Relaxed structures from a DFT study of these cases:
- bis(1-dimethylamino-2-propoxo)copper adsorbed on bare Cu(111)
- the reaction Cu(dmap)2 → Cu(dmap)* + dmap* (Cu(dmap)2 = bis(1-dimethylamino-2-propoxo)copper) on bare Cu(111)
- the reaction Cu(dmap)2 → C10H23CuN2O2* + H* (by C-H scission; Cu(dmap)2 = bis(1-dimethylamino-2-propoxo)copper) on bare Cu(111)

They can include metastable forms and reference structures, such as a clean host or a free molecule. Learned potentials proposed many of the starting structures, and made any amorphous part.

A slab (C10Cu109H24N2O2), relaxed in r2SCAN+rVV10 with the first 54 atoms held:
147
Lattice="13.0813 0 0 -6.5407 11.3288 0 0 0 30" pbc="T T F"
Cu 2.907 0 6
Cu 7.267 0 6
Cu 11.628 0 6
Cu 0.727 1.259 6
Cu 5.087 1.259 6
Cu 9.448 1.259 6
Cu -1.454 2.518 6
Cu 2.907 2.518 6
Cu 7.267 2.518 6
Cu 0.727 3.776 6
Cu 5.087 3.776 6
Cu 9.448 3.776 6
Cu -1.454 5.035 6
Cu 2.907 5.035 6
Cu 7.267 5.035 6
Cu -3.634 6.294 6
Cu 0.727 6.294 6
Cu 5.087 6.294 6
Cu -1.454 7.552 6
Cu 2.907 7.552 6
Cu 7.267 7.552 6
Cu -3.634 8.811 6
Cu 0.727 8.811 6
Cu 5.087 8.811 6
Cu -5.814 10.07 6
Cu -1.454 10.07 6
Cu 2.907 10.07 6
Cu 1.454 0 8.056
Cu 5.814 0 8.056
Cu 10.174 0 8.056
Cu -0.727 1.259 8.056
Cu 3.634 1.259 8.056
Cu 7.994 1.259 8.056
Cu 1.454 2.518 8.056
Cu 5.814 2.518 8.056
Cu 10.174 2.518 8.056
Cu -0.727 3.776 8.056
Cu 3.634 3.776 8.056
Cu 7.994 3.776 8.056
Cu -2.907 5.035 8.056
Cu 1.454 5.035 8.056
Cu 5.814 5.035 8.056
Cu -0.727 6.294 8.056
Cu 3.634 6.294 8.056
Cu 7.994 6.294 8.056
Cu -2.907 7.552 8.056
Cu 1.454 7.552 8.056
Cu 5.814 7.552 8.056
Cu -5.087 8.811 8.056
Cu -0.727 8.811 8.056
Cu 3.634 8.811 8.056
Cu -2.907 10.07 8.056
Cu 1.454 10.07 8.056
Cu 5.814 10.07 8.056
Cu 2.177 1.249 10.086
Cu 10.913 1.238 10.128
Cu 6.539 1.255 10.095
Cu 0.003 2.515 10.082
Cu 4.358 2.514 10.089
Cu 8.722 2.52 10.082
Cu -2.184 3.782 10.081
Cu 2.183 3.773 10.089
Cu 6.54 3.771 10.089
Cu 0.001 5.035 10.093
Cu 4.367 5.05 10.133
Cu 8.717 5.043 10.083
Cu -2.172 6.296 10.09
Cu 2.18 6.294 10.095
Cu 6.511 6.284 10.108
Cu 4.368 7.54 10.127
Cu -4.354 7.554 10.08
Cu 0.002 7.554 10.095
Cu -2.177 8.815 10.091
Cu 2.185 8.809 10.091
Cu 6.545 8.824 10.106
Cu -4.384 10.07 10.126
Cu 0.003 10.068 10.095
Cu 4.368 10.087 10.137
Cu -2.18 11.323 10.091
Cu 2.175 11.327 10.084
Cu 6.522 11.311 10.179
Cu 2.933 0.018 12.121
Cu 5.093 1.25 12.136
Cu 0.747 1.301 12.111
Cu 9.409 1.266 12.092
Cu 2.912 2.518 12.122
Cu 7.265 2.509 12.134
Cu -1.445 2.556 12.083
Cu 5.094 3.744 12.112
Cu 0.726 3.786 12.135
Cu 9.449 3.777 12.112
Cu -1.451 5.044 12.132
Cu 2.878 5.025 12.113
Cu 7.285 5.001 12.115
Cu -3.616 6.281 12.117
Cu 0.716 6.294 12.137
Cu 7.307 7.505 12.052
Cu -1.446 7.55 12.136
Cu 2.872 7.558 12.127
Cu -3.597 8.795 12.117
Cu 0.716 8.811 12.14
Cu 5.073 8.82 12.106
Cu -1.448 10.068 12.134
Cu 2.877 10.07 12.118
Cu 0.719 11.325 12.137
Cu -5.782 10.092 12.237
Cu 5.089 6.26 12.29
Cu 11.592 0.037 12.36
O 7.153 9.61 14.147
Cu 6.191 7.998 14.192
O 4.883 6.653 14.257
H 0.389 1.087 14.476
H 9.86 1.537 14.518
H 11.421 2.384 14.497
H 4.679 3.886 14.468
N 11.553 0.277 14.62
H 8.816 6.091 14.619
H 6.879 5.001 14.788
H -3.998 11.326 14.822
C 10.871 1.544 14.933
H 3.199 4.744 14.932
H 3.23 10.553 14.924
H 4.678 9.555 15.028
C -0.151 0.397 15.143
C 4.226 4.527 15.235
C -5.9 10.433 15.294
C 4.26 10.532 15.283
C 5.009 5.812 15.395
C 8.667 6.556 15.597
H -3.888 7.511 15.602
C -4.46 10.774 15.648
C 6.48 5.531 15.663
N 7.239 6.779 15.821
H -3.882 9.862 15.802
H 10.813 1.688 16.023
H -0.184 0.868 16.139
H 6.738 9.87 16.128
H 4.203 3.965 16.173
H 4.583 6.365 16.248
H 9.1 5.902 16.37
H 4.264 10.664 16.376
H 6.606 4.88 16.543
H 2.14 0.059 16.551
C 7.039 7.35 17.153
H 5.993 7.621 17.303
H 7.65 8.245 17.257
H 7.332 6.637 17.94

A slab (C10Cu109H24N2O2), relaxed in r2SCAN+rVV10 with the first 54 atoms held:
147
Lattice="13.0813 0 0 -6.5407 11.3288 0 0 0 30" pbc="T T F"
Cu 2.907 0 6
Cu 7.267 0 6
Cu 11.628 0 6
Cu 0.727 1.259 6
Cu 5.087 1.259 6
Cu 9.448 1.259 6
Cu -1.454 2.518 6
Cu 2.907 2.518 6
Cu 7.267 2.518 6
Cu 0.727 3.776 6
Cu 5.087 3.776 6
Cu 9.448 3.776 6
Cu -1.454 5.035 6
Cu 2.907 5.035 6
Cu 7.267 5.035 6
Cu -3.634 6.294 6
Cu 0.727 6.294 6
Cu 5.087 6.294 6
Cu -1.454 7.552 6
Cu 2.907 7.552 6
Cu 7.267 7.552 6
Cu -3.634 8.811 6
Cu 0.727 8.811 6
Cu 5.087 8.811 6
Cu -5.814 10.07 6
Cu -1.454 10.07 6
Cu 2.907 10.07 6
Cu 1.454 0 8.056
Cu 5.814 0 8.056
Cu 10.174 0 8.056
Cu -0.727 1.259 8.056
Cu 3.634 1.259 8.056
Cu 7.994 1.259 8.056
Cu 1.454 2.518 8.056
Cu 5.814 2.518 8.056
Cu 10.174 2.518 8.056
Cu -0.727 3.776 8.056
Cu 3.634 3.776 8.056
Cu 7.994 3.776 8.056
Cu -2.907 5.035 8.056
Cu 1.454 5.035 8.056
Cu 5.814 5.035 8.056
Cu -0.727 6.294 8.056
Cu 3.634 6.294 8.056
Cu 7.994 6.294 8.056
Cu -2.907 7.552 8.056
Cu 1.454 7.552 8.056
Cu 5.814 7.552 8.056
Cu -5.087 8.811 8.056
Cu -0.727 8.811 8.056
Cu 3.634 8.811 8.056
Cu -2.907 10.07 8.056
Cu 1.454 10.07 8.056
Cu 5.814 10.07 8.056
Cu 8.725 0.007 10.095
Cu 13.055 -0.001 10.143
Cu 10.909 1.24 10.122
Cu 2.181 1.256 10.09
Cu 6.541 1.26 10.087
Cu -0.008 2.514 10.096
Cu 4.363 2.516 10.093
Cu 8.734 2.534 10.135
Cu 2.188 3.772 10.089
Cu 6.54 3.778 10.093
Cu 10.884 3.771 10.13
Cu 0.001 5.032 10.083
Cu 4.362 5.034 10.095
Cu 8.733 5.01 10.141
Cu -2.184 6.298 10.086
Cu 2.18 6.287 10.093
Cu 6.545 6.291 10.093
Cu -0.001 7.548 10.092
Cu 4.359 7.551 10.091
Cu 8.719 7.553 10.088
Cu -2.183 8.813 10.094
Cu 2.178 8.803 10.084
Cu 6.543 8.813 10.091
Cu -4.363 10.074 10.094
Cu -0.003 10.063 10.09
Cu 4.371 10.088 10.133
Cu -2.179 11.328 10.095
Cu 9.432 1.249 12.123
Cu 0.758 1.261 12.12
Cu 5.079 1.255 12.131
Cu -1.432 2.515 12.123
Cu 2.915 2.516 12.13
Cu 7.237 2.516 12.117
Cu 0.74 3.783 12.099
Cu 5.079 3.773 12.137
Cu 2.909 5.03 12.135
Cu 7.247 5.037 12.131
Cu -1.428 5.075 12.092
Cu -3.635 6.321 12.111
Cu 0.737 6.3 12.134
Cu 5.083 6.284 12.135
Cu 2.906 7.536 12.126
Cu 7.27 7.547 12.123
Cu -1.451 7.567 12.129
Cu -3.63 8.817 12.134
Cu 0.717 8.801 12.133
Cu 5.097 8.779 12.11
Cu 2.877 10.029 12.095
Cu -5.795 10.055 12.131
Cu -1.455 10.071 12.135
Cu -3.628 11.327 12.135
Cu 0.712 11.322 12.101
Cu 9.443 3.784 12.323
Cu 5.096 11.314 12.322
O 11.297 0.15 14.305
Cu 10.545 1.88 14.337
O 9.79 3.608 14.303
H -0.042 3.895 14.316
H -1.816 5.069 14.32
H 3.265 10.033 14.312
H 1.504 11.219 14.319
H 9.043 6.142 14.528
H 5.473 8.933 14.51
H 7.28 1.382 14.882
H 0.737 2.408 14.875
C -2.581 4.623 14.994
C 4.035 10.466 14.988
C 7.82 0.489 15.205
C 0.188 3.294 15.201
C 9.544 5.723 15.408
C 4.979 9.352 15.394
N 9.053 0.878 15.884
N -1.042 2.89 15.877
H 0.833 3.895 15.861
H -3.009 6.538 15.908
H 4.441 8.541 15.891
H 0.627 11.221 15.862
H 8.773 5.326 16.074
H 5.757 9.736 16.06
C -1.868 4.05 16.215
C 3.329 11.038 16.214
H -0.165 1.208 16.749
H -1.269 4.843 16.693
H 2.723 10.247 16.688
H 8.186 2.559 16.768
H 10.632 0.022 16.932
H 10.455 3.726 16.932
C 8.681 1.636 17.074
C -0.665 2.127 17.061
H 11.535 1.867 17.644
H 7.994 1.065 17.718
H 9.564 1.886 17.658
H 0.019 2.698 17.709

A slab (C10Cu109H24N2O2), relaxed in r2SCAN+rVV10 with the first 54 atoms held:
147
Lattice="13.0813 0 0 -6.5407 11.3288 0 0 0 30" pbc="T T F"
Cu 2.907 0 6
Cu 7.267 0 6
Cu 11.628 0 6
Cu 0.727 1.259 6
Cu 5.087 1.259 6
Cu 9.448 1.259 6
Cu -1.454 2.518 6
Cu 2.907 2.518 6
Cu 7.267 2.518 6
Cu 0.727 3.776 6
Cu 5.087 3.776 6
Cu 9.448 3.776 6
Cu -1.454 5.035 6
Cu 2.907 5.035 6
Cu 7.267 5.035 6
Cu -3.634 6.294 6
Cu 0.727 6.294 6
Cu 5.087 6.294 6
Cu -1.454 7.552 6
Cu 2.907 7.552 6
Cu 7.267 7.552 6
Cu -3.634 8.811 6
Cu 0.727 8.811 6
Cu 5.087 8.811 6
Cu -5.814 10.07 6
Cu -1.454 10.07 6
Cu 2.907 10.07 6
Cu 1.454 0 8.056
Cu 5.814 0 8.056
Cu 10.174 0 8.056
Cu -0.727 1.259 8.056
Cu 3.634 1.259 8.056
Cu 7.994 1.259 8.056
Cu 1.454 2.518 8.056
Cu 5.814 2.518 8.056
Cu 10.174 2.518 8.056
Cu -0.727 3.776 8.056
Cu 3.634 3.776 8.056
Cu 7.994 3.776 8.056
Cu -2.907 5.035 8.056
Cu 1.454 5.035 8.056
Cu 5.814 5.035 8.056
Cu -0.727 6.294 8.056
Cu 3.634 6.294 8.056
Cu 7.994 6.294 8.056
Cu -2.907 7.552 8.056
Cu 1.454 7.552 8.056
Cu 5.814 7.552 8.056
Cu -5.087 8.811 8.056
Cu -0.727 8.811 8.056
Cu 3.634 8.811 8.056
Cu -2.907 10.07 8.056
Cu 1.454 10.07 8.056
Cu 5.814 10.07 8.056
Cu 8.714 0.006 10.093
Cu 13.076 0.001 10.095
Cu 6.538 1.247 10.09
Cu 2.174 1.253 10.09
Cu 10.896 1.255 10.091
Cu 0.002 2.515 10.083
Cu 4.355 2.507 10.085
Cu 8.727 2.536 10.13
Cu 2.207 3.796 10.131
Cu 6.532 3.761 10.068
Cu 10.885 3.775 10.115
Cu 0.005 5.032 10.077
Cu 8.734 5.037 10.115
Cu -2.19 6.297 10.112
Cu 2.199 6.273 10.131
Cu 6.525 6.303 10.093
Cu -4.346 7.535 10.11
Cu 4.371 7.542 10.12
Cu 0.003 7.555 10.084
Cu -2.178 8.814 10.093
Cu 2.179 8.812 10.088
Cu 6.541 8.817 10.088
Cu -4.362 10.067 10.093
Cu -0.002 10.069 10.098
Cu 4.353 10.073 10.091
Cu -2.185 11.322 10.097
Cu 4.357 5.053 10.176
Cu 7.205 4.983 12.019
Cu 11.626 0.008 12.139
Cu 5.082 1.229 12.137
Cu 9.448 1.248 12.139
Cu 0.726 1.253 12.137
Cu 2.904 2.479 12.115
Cu 7.251 2.478 12.124
Cu 11.633 2.498 12.114
Cu 5.081 3.709 12.104
Cu 0.72 3.755 12.092
Cu -1.418 5.039 12.087
Cu 0.717 6.306 12.1
Cu -1.442 7.568 12.131
Cu 2.886 7.585 12.106
Cu 7.293 7.599 12.092
Cu -3.621 8.826 12.135
Cu 0.723 8.816 12.137
Cu 5.086 8.856 12.112
Cu -5.811 10.087 12.134
Cu -1.453 10.067 12.143
Cu 2.9 10.082 12.131
Cu -3.636 11.319 12.141
Cu 0.724 11.318 12.14
Cu 9.441 3.755 12.233
Cu -3.623 6.317 12.223
Cu 5.082 6.336 12.232
Cu 2.91 5.016 12.349
O 9.107 5.033 13.926
Cu 7.481 6.151 14.126
O 5.568 6.234 14.152
H -1.304 4.837 14.46
H 2.854 7.128 14.45
H 1.181 3.881 14.588
N 2.937 5.05 14.603
H 0.916 5.637 14.633
H 10.989 3.276 14.744
H 4.53 8.735 14.651
H 3.389 3.018 14.835
H -3.827 8.821 14.781
H 4.797 4.095 14.861
H -2.573 6.954 14.929
C 1.542 4.824 15.008
C -1.982 4.292 15.129
C 3.322 6.385 15.113
C 3.763 3.981 15.185
C 9.761 4.991 15.195
C 4.815 6.682 15.254
C 4.969 8.178 15.488
H 6.024 8.442 15.536
C -3.164 6.419 15.682
C -4.252 8.55 15.749
N 8.616 7.099 15.804
H 9.108 4.428 15.88
H -5.199 9.077 15.865
H -1.521 4.243 16.12
H 1.461 4.785 16.106
H 5.181 6.143 16.144
H 2.884 6.527 16.114
H 3.713 4.004 16.285
H 4.478 8.499 16.41
H -3.568 8.877 16.546
H -2.622 6.46 16.639
H 7.804 5.668 17.123
C 7.977 6.743 17.076
H 7.018 7.253 17.158
H 8.606 7.037 17.929

A slab (C10Cu109H24N2O2), relaxed in r2SCAN+rVV10 with the first 54 atoms held:
147
Lattice="13.0813 0 0 -6.5407 11.3288 0 0 0 30" pbc="T T F"
Cu 2.907 0 6
Cu 7.267 0 6
Cu 11.628 0 6
Cu 0.727 1.259 6
Cu 5.087 1.259 6
Cu 9.448 1.259 6
Cu -1.454 2.518 6
Cu 2.907 2.518 6
Cu 7.267 2.518 6
Cu 0.727 3.776 6
Cu 5.087 3.776 6
Cu 9.448 3.776 6
Cu -1.454 5.035 6
Cu 2.907 5.035 6
Cu 7.267 5.035 6
Cu -3.634 6.294 6
Cu 0.727 6.294 6
Cu 5.087 6.294 6
Cu -1.454 7.552 6
Cu 2.907 7.552 6
Cu 7.267 7.552 6
Cu -3.634 8.811 6
Cu 0.727 8.811 6
Cu 5.087 8.811 6
Cu -5.814 10.07 6
Cu -1.454 10.07 6
Cu 2.907 10.07 6
Cu 1.454 0 8.056
Cu 5.814 0 8.056
Cu 10.174 0 8.056
Cu -0.727 1.259 8.056
Cu 3.634 1.259 8.056
Cu 7.994 1.259 8.056
Cu 1.454 2.518 8.056
Cu 5.814 2.518 8.056
Cu 10.174 2.518 8.056
Cu -0.727 3.776 8.056
Cu 3.634 3.776 8.056
Cu 7.994 3.776 8.056
Cu -2.907 5.035 8.056
Cu 1.454 5.035 8.056
Cu 5.814 5.035 8.056
Cu -0.727 6.294 8.056
Cu 3.634 6.294 8.056
Cu 7.994 6.294 8.056
Cu -2.907 7.552 8.056
Cu 1.454 7.552 8.056
Cu 5.814 7.552 8.056
Cu -5.087 8.811 8.056
Cu -0.727 8.811 8.056
Cu 3.634 8.811 8.056
Cu -2.907 10.07 8.056
Cu 1.454 10.07 8.056
Cu 5.814 10.07 8.056
Cu 0 -0.001 10.096
Cu 4.363 0.007 10.093
Cu 6.548 1.242 10.121
Cu 2.18 1.261 10.087
Cu 10.901 1.257 10.091
Cu 0.002 2.516 10.095
Cu 4.374 2.535 10.135
Cu 8.713 2.515 10.096
Cu -2.173 3.772 10.09
Cu 2.178 3.779 10.093
Cu 6.523 3.772 10.13
Cu 0.001 5.035 10.095
Cu 4.372 5.011 10.141
Cu 8.722 5.032 10.083
Cu -2.18 6.287 10.093
Cu 2.184 6.292 10.093
Cu 6.536 6.296 10.088
Cu 8.719 7.547 10.091
Cu -0.002 7.552 10.092
Cu 4.358 7.553 10.088
Cu -2.183 8.803 10.085
Cu 2.181 8.814 10.092
Cu 6.536 8.812 10.094
Cu -4.365 10.063 10.089
Cu 0.007 10.088 10.134
Cu 4.357 10.075 10.094
Cu 2.152 11.328 10.143
Cu 5.071 1.248 12.122
Cu 0.719 1.254 12.135
Cu 9.476 1.259 12.119
Cu -1.446 2.517 12.133
Cu 2.878 2.518 12.113
Cu 7.289 2.515 12.122
Cu 0.719 3.773 12.138
Cu 9.461 3.784 12.101
Cu -1.45 5.031 12.134
Cu 2.886 5.038 12.131
Cu 7.297 5.074 12.091
Cu -3.622 6.3 12.13
Cu 0.723 6.285 12.135
Cu 5.085 6.321 12.109
Cu -1.455 7.537 12.128
Cu 2.908 7.548 12.123
Cu 7.268 7.566 12.131
Cu -3.648 8.799 12.128
Cu 0.736 8.78 12.11
Cu 5.089 8.817 12.134
Cu -1.489 10.031 12.095
Cu 2.924 10.056 12.132
Cu 7.263 10.069 12.134
Cu -3.65 11.32 12.098
Cu 5.092 11.328 12.136
Cu 5.084 3.785 12.322
Cu 0.733 11.313 12.323
O 6.914 0.139 14.308
Cu 6.189 1.881 14.327
O 5.451 3.619 14.302
H 8.758 3.88 14.325
H 6.964 5.042 14.283
H -1.161 10.067 14.276
H -2.924 11.274 14.318
H 4.799 6.195 14.516
H 0.995 8.886 14.503
H 2.937 1.498 14.82
H 9.472 2.342 14.819
C 6.199 4.619 14.974
C -0.391 10.472 14.971
C 3.419 0.586 15.181
C 8.961 3.235 15.184
C 5.282 5.75 15.394
C 0.51 9.325 15.383
N 7.714 2.857 15.846
H 2.725 0.053 15.85
N 4.666 0.924 15.863
H 9.631 3.778 15.869
H 5.838 6.539 15.906
H -0.061 8.536 15.878
H 4.495 5.373 16.052
H 1.295 9.684 16.053
C 6.916 4.037 16.189
C -1.101 11.053 16.19
H -1.74 10.277 16.643
H 8.542 1.142 16.698
H 3.856 2.633 16.746
H 7.539 4.818 16.654
H 6.198 0.003 16.925
H 6.161 3.733 16.917
C 8.062 2.067 17.021
C 4.32 1.694 17.052
H 7.171 1.821 17.593
H 5.21 1.916 17.638
H 3.614 1.146 17.696
H 8.755 2.611 17.682

A slab (C10Cu109H24N2O2), relaxed in r2SCAN+rVV10 with the first 54 atoms held:
147
Lattice="13.0813 0 0 -6.5407 11.3288 0 0 0 30" pbc="T T F"
Cu 2.907 0 6
Cu 7.267 0 6
Cu 11.628 0 6
Cu 0.727 1.259 6
Cu 5.087 1.259 6
Cu 9.448 1.259 6
Cu -1.454 2.518 6
Cu 2.907 2.518 6
Cu 7.267 2.518 6
Cu 0.727 3.776 6
Cu 5.087 3.776 6
Cu 9.448 3.776 6
Cu -1.454 5.035 6
Cu 2.907 5.035 6
Cu 7.267 5.035 6
Cu -3.634 6.294 6
Cu 0.727 6.294 6
Cu 5.087 6.294 6
Cu -1.454 7.552 6
Cu 2.907 7.552 6
Cu 7.267 7.552 6
Cu -3.634 8.811 6
Cu 0.727 8.811 6
Cu 5.087 8.811 6
Cu -5.814 10.07 6
Cu -1.454 10.07 6
Cu 2.907 10.07 6
Cu 1.454 0 8.056
Cu 5.814 0 8.056
Cu 10.174 0 8.056
Cu -0.727 1.259 8.056
Cu 3.634 1.259 8.056
Cu 7.994 1.259 8.056
Cu 1.454 2.518 8.056
Cu 5.814 2.518 8.056
Cu 10.174 2.518 8.056
Cu -0.727 3.776 8.056
Cu 3.634 3.776 8.056
Cu 7.994 3.776 8.056
Cu -2.907 5.035 8.056
Cu 1.454 5.035 8.056
Cu 5.814 5.035 8.056
Cu -0.727 6.294 8.056
Cu 3.634 6.294 8.056
Cu 7.994 6.294 8.056
Cu -2.907 7.552 8.056
Cu 1.454 7.552 8.056
Cu 5.814 7.552 8.056
Cu -5.087 8.811 8.056
Cu -0.727 8.811 8.056
Cu 3.634 8.811 8.056
Cu -2.907 10.07 8.056
Cu 1.454 10.07 8.056
Cu 5.814 10.07 8.056
Cu 4.355 0.004 10.083
Cu 2.174 1.26 10.091
Cu 6.537 1.263 10.089
Cu 10.899 1.255 10.094
Cu -0.007 2.511 10.089
Cu 4.358 2.519 10.091
Cu 8.72 2.515 10.096
Cu 2.178 3.774 10.083
Cu 6.545 3.777 10.093
Cu 10.9 3.775 10.091
Cu 0.002 5.041 10.095
Cu 4.366 5.035 10.087
Cu 8.727 5.033 10.094
Cu -2.166 6.316 10.144
Cu 2.186 6.309 10.13
Cu 6.543 6.294 10.088
Cu -4.359 7.548 10.091
Cu -0.018 7.553 10.121
Cu 4.334 7.553 10.141
Cu -2.17 8.792 10.133
Cu 2.188 8.79 10.133
Cu 6.537 8.807 10.094
Cu -4.361 10.069 10.091
Cu 0.004 10.062 10.093
Cu 4.363 10.068 10.093
Cu 2.182 11.326 10.087
Cu 6.539 11.326 10.095
Cu 2.894 0.005 12.125
Cu 7.27 0.014 12.1
Cu 11.629 0.005 12.138
Cu 0.722 1.255 12.134
Cu 5.084 1.27 12.129
Cu 9.45 1.264 12.133
Cu 2.907 2.501 12.13
Cu 7.27 2.516 12.135
Cu 11.623 2.507 12.131
Cu 0.726 3.757 12.098
Cu 5.099 3.764 12.128
Cu 9.445 3.769 12.136
Cu -1.467 5.005 12.121
Cu 2.928 4.988 12.091
Cu 7.272 5.026 12.134
Cu 0.713 6.272 12.122
Cu 5.113 6.277 12.109
Cu 9.428 6.282 12.131
Cu 7.263 7.55 12.124
Cu -3.666 8.815 12.11
Cu 0.728 8.828 12.121
Cu 5.1 8.825 12.131
Cu -1.471 10.114 12.094
Cu 2.922 10.092 12.117
Cu 7.261 10.074 12.135
Cu 2.917 7.548 12.322
Cu -1.47 7.551 12.32
H 1.168 4.377 14.32
H 3.087 5.307 14.305
O 2.591 7.324 14.301
Cu 0.719 7.55 14.33
O -1.153 7.772 14.302
H -1.648 9.79 14.303
H 0.26 10.743 14.324
H 5.152 6.647 14.507
H -3.711 8.442 14.511
H -0.506 4.478 14.882
H 1.938 10.638 14.872
C 3.1 6.189 14.984
C -1.66 8.909 14.983
C 0.537 4.491 15.206
C 0.898 10.621 15.204
C 4.538 6.441 15.391
C -3.097 8.658 15.394
H 7.261 0.148 15.875
H 0.719 3.629 15.867
H 4.963 5.57 15.896
N 0.828 5.753 15.882
N 0.614 9.352 15.87
H -3.524 9.534 15.889
H 4.599 7.31 16.05
H -3.158 7.795 16.062
C 2.25 5.865 16.209
C -0.806 9.233 16.205
H 2.626 4.94 16.677
H 2.507 9.246 16.742
H -1.183 10.155 16.679
H -1.059 5.846 16.769
H 2.369 6.676 16.93
H -0.917 8.417 16.924
C -0.011 5.817 17.073
C 1.462 9.277 17.054
H 1.24 8.38 17.628
H 0.142 4.941 17.722
H 0.212 6.711 17.651
H 1.317 10.149 17.711

A slab (C10Cu109H24N2O2), relaxed in r2SCAN+rVV10 with the first 54 atoms held:
147
Lattice="13.0813 0 0 -6.5407 11.3288 0 0 0 30" pbc="T T F"
Cu 2.907 0 6
Cu 7.267 0 6
Cu 11.628 0 6
Cu 0.727 1.259 6
Cu 5.087 1.259 6
Cu 9.448 1.259 6
Cu -1.454 2.518 6
Cu 2.907 2.518 6
Cu 7.267 2.518 6
Cu 0.727 3.776 6
Cu 5.087 3.776 6
Cu 9.448 3.776 6
Cu -1.454 5.035 6
Cu 2.907 5.035 6
Cu 7.267 5.035 6
Cu -3.634 6.294 6
Cu 0.727 6.294 6
Cu 5.087 6.294 6
Cu -1.454 7.552 6
Cu 2.907 7.552 6
Cu 7.267 7.552 6
Cu -3.634 8.811 6
Cu 0.727 8.811 6
Cu 5.087 8.811 6
Cu -5.814 10.07 6
Cu -1.454 10.07 6
Cu 2.907 10.07 6
Cu 1.454 0 8.056
Cu 5.814 0 8.056
Cu 10.174 0 8.056
Cu -0.727 1.259 8.056
Cu 3.634 1.259 8.056
Cu 7.994 1.259 8.056
Cu 1.454 2.518 8.056
Cu 5.814 2.518 8.056
Cu 10.174 2.518 8.056
Cu -0.727 3.776 8.056
Cu 3.634 3.776 8.056
Cu 7.994 3.776 8.056
Cu -2.907 5.035 8.056
Cu 1.454 5.035 8.056
Cu 5.814 5.035 8.056
Cu -0.727 6.294 8.056
Cu 3.634 6.294 8.056
Cu 7.994 6.294 8.056
Cu -2.907 7.552 8.056
Cu 1.454 7.552 8.056
Cu 5.814 7.552 8.056
Cu -5.087 8.811 8.056
Cu -0.727 8.811 8.056
Cu 3.634 8.811 8.056
Cu -2.907 10.07 8.056
Cu 1.454 10.07 8.056
Cu 5.814 10.07 8.056
Cu 4.358 0 10.095
Cu 8.721 0 10.091
Cu 2.178 1.262 10.094
Cu 6.539 1.26 10.094
Cu 10.897 1.252 10.094
Cu -0.001 2.514 10.088
Cu 4.357 2.514 10.093
Cu 8.719 2.517 10.096
Cu 2.193 3.797 10.142
Cu 6.537 3.775 10.087
Cu 10.9 3.771 10.093
Cu -0.002 5.028 10.087
Cu 4.338 5.037 10.135
Cu 8.727 5.034 10.089
Cu -2.178 6.293 10.091
Cu 2.192 6.28 10.13
Cu 6.532 6.292 10.094
Cu -4.355 7.553 10.084
Cu 0 7.553 10.083
Cu 4.37 7.567 10.122
Cu -2.177 8.814 10.091
Cu 2.184 8.805 10.096
Cu 6.518 8.809 10.134
Cu 4.372 10.045 10.145
Cu -4.362 10.068 10.091
Cu -0.002 10.077 10.089
Cu 6.536 11.327 10.092
Cu 2.913 -0.001 12.136
Cu 7.26 0.004 12.131
Cu 11.628 0.02 12.133
Cu 0.727 1.261 12.124
Cu 5.089 1.251 12.137
Cu 9.443 1.261 12.136
Cu 2.912 2.496 12.131
Cu 7.271 2.509 12.132
Cu 11.618 2.514 12.135
Cu 5.099 3.747 12.115
Cu 0.7 3.758 12.111
Cu 9.446 3.771 12.134
Cu -1.469 5.027 12.129
Cu 7.279 5.022 12.099
Cu -3.622 6.287 12.129
Cu 0.678 6.295 12.093
Cu 5.101 6.283 12.123
Cu 7.314 7.543 12.095
Cu -1.467 7.556 12.129
Cu 2.895 7.571 12.123
Cu -3.623 8.816 12.126
Cu 0.71 8.817 12.099
Cu -5.795 10.092 12.111
Cu -1.456 10.072 12.133
Cu 2.887 10.093 12.122
Cu 2.898 5.024 12.319
Cu 5.093 8.823 12.324
O 2.88 5.417 14.298
H 6.965 5.743 14.312
H 0.881 5.98 14.313
Cu 4 6.934 14.331
H 7.123 7.876 14.305
H 0.99 8.111 14.332
O 5.126 8.446 14.31
H 1.018 3.526 14.516
H 6.968 10.338 14.521
H 6.051 4.34 14.882
H 1.904 9.52 14.883
C 1.646 5.534 14.988
C 6.365 8.321 14.988
C 6.562 5.251 15.201
C 1.413 8.602 15.213
C 1.158 4.16 15.4
C 6.86 9.693 15.401
H 0.2 4.222 15.922
H 7.408 4.979 15.853
N 5.618 6.13 15.887
N 2.385 7.732 15.869
H 0.583 8.863 15.889
H -5.246 9.631 15.89
H 1.894 3.675 16.046
H 6.143 10.168 16.076
C 1.795 6.436 16.209
C 6.232 7.418 16.211
H 0.812 6.559 16.693
H 7.225 7.283 16.671
H 3.42 9.326 16.731
H 4.599 4.543 16.78
H 2.459 5.939 16.92
H 5.593 7.923 16.939
C 2.879 8.434 17.049
C 5.156 5.432 17.081
H 3.553 7.796 17.616
H 5.998 5.12 17.717
H 4.504 6.073 17.672
H 2.055 8.739 17.712
